Compound, Space group, Case, Theory, Remark, Result
monoclinic PtFeSe4, "P2_1/c, no. 14", -, WC, doubtful, average DOS within approximately ±0.4 eV of the Fermi level 0.682 states/eV per atom
Cr6Al2GaB6, C2/m, +1% biaxial strain in the (100) plane, DFT (PBEsol), -, average DOS within approximately ±0.4 eV of the Fermi level 0.601 states/eV per atom; strain energy per atom 2.724 meV per atom; direction-averaged in-plane stress σ_ip (positive for tension) 5.226 GPa
tetragonal InFe2Ti, "P4/mmm, no. 123", spins up-up-down-down, DFT (LDA), -, average DOS within approximately ±0.4 eV of the Fermi level 1.211 states/eV per atom; maximum site-projected spin moment 0.388 μ_B
monoclinic AlIn5NAs5, "Cm, no. 8", -, DFT (r2SCAN), -, average DOS within approximately ±0.4 eV of the Fermi level 0.106 states/eV per atom